Computed values

La6Sb3AsS2 in C2/m, 121Sb Mössbauer spectrum by r2SCAN+rVV10 → average isomer shift relative to InSb 1.11 mm/s
MnCs4Sb2Br12 in No. 166 by HSE06 → theoretical band gap 2.66 eV